DFT results

* CoPtNi3(110) surface (I4mm, #107), 3.6 Å thick layer: DFT (r2SCAN) total magnetic moment per atom 0.99 μ_B/atom
* Ti7CN6 (C2/m, #12), neutral Ti monovacancy (VTi) (site 1 of 4), 42-site supercell: SG4 electronic density of states near the Fermi level (within about 0.4 eV) 0.351 states/eV per atom